Within r2SCAN+rVV10, the reaction Ge-O-H* + ZnEt2 → Ge-O-ZnEt* + C2H6 (next cycle's ligand exchange; following O-H* + GeCl4 → O-GeCl3* + HCl and then O-GeCl3* + H2O → O-GeCl2(OH)* + HCl and then O-GeCl2(OH)* + H2O → O-GeCl(OH)2* + HCl and then O-GeCl(OH)2* + H2O → O-Ge(OH)3* + HCl; the grafted Ge is bonded to one O of the surface) on α-cristobalite SiO2(101) at a hydroxyl coverage of 4.9 nm⁻² (one OH per silanol Si) (slab area 1.63 nm² per cell) is found to have a saddle-point distance R(H···C) of the bond formed in the reaction of 1.44 Å, a saddle-point distance R(Zn···O) of the bond formed in the reaction of 2.20 Å, a TS bond length of the scissile O-H bond of 1.23 Å, a TS bond length of the scissile Zn-C bond of 2.11 Å and a lower bound on the magnitude of the unstable-mode frequency at the transition state of 1062 cm⁻¹.
The reaction O-H* + AlMe3 → O-AlMe2* + CH4 (first ligand exchange) on OH/NH-terminated β-Si3N4(0001) (6.0 and 6.0 nm⁻², respectively) (slab area 1.50 nm² per cell) was studied in r2SCAN+rVV10, where its saddle-point distance R(H···C) of the bond formed in the reaction equals 1.59 Å, its saddle-point distance R(Al···O) of the bond formed in the reaction equals 1.93 Å, its TS bond length of the scissile O-H bond equals 1.12 Å, its TS bond length of the scissile Al-C bond equals 2.08 Å and its lower bound on the magnitude of the unstable-mode frequency at the transition state equals 929 cm⁻¹.